{"compound": "monoclinic In2Ag2SiS6", "space_group": "Cc", "method": "DFT-r2SCAN", "maximum phonon frequency [cm-1]": 566, "frequency of the uppermost LO branch as q → 0 [cm-1]": 562, "average phonon frequency ⟨ω⟩ [cm-1]": 205, "Debye temperature θD from the average phonon frequency [K]": 394, "largest gap in the vibrational density of states (VDOS) [cm-1]": 95, "vibrational zero-point energy [meV atom⁻¹]": 38.2}